r2SCAN meta-GGA run on tetragonal Sr₃SiO₅ in No. 140, potassium replacing strontium (8-fold site), 1 of 12 replaced finished: lattice constant a = 6.856 Å, lattice parameter c = 10.87 Å, mean dopant-site bond length (CN = 8) = 2.724 Å, relative change in volume per atom = 0.150 %
r2SCAN+SOC run on tetragonal intermetallic Pt₉In₂Bi in No. 123, neutral missing platinum atom (site 2 of 4), 24-atom host supercell finished: DOS near E_F (about ±0.4 eV) = 0.446 states/eV per atom
DFT (PBEsol) run on tetragonal cadmium mercury zinc telluride CdHg₂Zn₂Te₅ in No. 119 finished: Voigt–Reuss–Hill shear modulus = 17.16 GPa, E_Hill = 45.66 GPa, c11 = 71.86 GPa, c12 = 24.35 GPa, c13 = 37.94 GPa, c33 = 59.51 GPa
r2SCAN meta-GGA run on orthorhombic osmium silicide OsSi₂ (110) in No. 64, t_film = 9.5 Å finished: mean nearest-neighbor separation = 2.425 Å, slab thickness between the outermost nuclei = 8.056 Å, minimum atomic pair distance r_min = 2.374 Å
r2SCAN+rVV10 run on rhombohedral intermetallic FeNi₆ in No. 148 finished: DOS near E_F (about ±0.2 eV) = 0.990 states/eV per atom, degree of spin polarisation around E_F = -70.29 %, largest single-site spin moment (m_max) = 3.131 μB
r2SCAN meta-GGA run on tetragonal lanthanum tungsten nitride La₃W₂N₆ (101) in No. 139, t_film = 7.8 Å finished: E_surf = 1.34 J m⁻²
r2SCAN+rVV10 run on hexagonal intermetallic CaNi₂Ga in No. 194 finished: DOS near E_F (about ±0.2 eV) = 0.597 states/eV per atom
DFT (PBEsol) run on tetragonal beryllium copper gallium sulfide Be₂CuGaS₄ in No. 121 finished: formation enthalpy = -0.83 eV per atom
r2SCAN meta-GGA run on monoclinic potassium cadmium tin sulfide K₂CdSnS₄ (100) in No. 5, t_film = 17.7 Å finished: E_surf = 0.28 J m⁻²
MACE-MPA-0 (machine-learned potential) run on trigonal vanadium hafnium tantalum carbide VHfTaC₃ in No. 156, neutral tantalum antisite on the vanadium site (site 2 of 2), 48-atom cell, chemical potentials of the pure elements finished: energy of formation = -0.90 eV
AM05 run on hexagonal tin cobalt germanide SnCo₃Ge₂ in No. 191, neutral cobalt antisite on the tin site, 36-atom cell, chemical potentials of the pure elements (remark: doubtful: it includes the strain energy of another functional's geometry) finished: energy of formation = 2.40 eV
SG4 run on Ta7NbC8 in P2/m, B substituting for C (site 4 of 4), 1 in 16 (remark: doubtful: it includes the strain energy of another functional's geometry) finished: substitution energy E_sub = 0.03 eV
HISS run on Ti2CoNiSi2 in Pmc21, (010) surface, 13.8 Å film finished: work function φ = 3.62 eV
PET-MAD-S 1.6 (machine-learned potential) run on orthorhombic scandium zinc carbide Sc₃ZnC in No. 63 finished: formation enthalpy = -0.51 eV per atom
HSE06 hybrid DFT run on monoclinic tantalum tin oxide Ta₂SnO₆ (110) in No. 12, t_film = 3.5 Å (remark: doubtful: the cell's symmetry or starting geometry may have kept it from a lower structure) finished: computed band-gap energy = 3.62 eV
DFT-LDA run on orthorhombic tungsten vanadium sulfide WVS₄ in No. 51 finished: DOS near E_F (about ±0.4 eV) = 0.506 states/eV per atom